Calculated properties

Calculations on TaIr7 (space group P4/mmm) with r²SCAN yield a bulk modulus of 362 GPa.